Calculated properties

r2SCAN on HSE06 geometries predicts that Cr at a substitutional site (CrGe) in diamond-cubic Ge (at the measured lattice, charge -1, spin 3/2, about C3v symmetry, nucleus: Ge with 4 Ge at 2.42 to 2.45 Å, 4.12 Å from the atom with the most spin, mean of 3 alike) (remark: may be spin-contaminated; sensitive to the k-mesh; rough, as it's sensitive to the k-mesh; the isotropic part lacks core polarization) has an isotropic ⁷³Ge hyperfine constant of -8.92 MHz and a uniaxial part (A∥ − A<sub>iso</sub>)/2 of the Ge-73 hyperfine tensor of -0.23 MHz.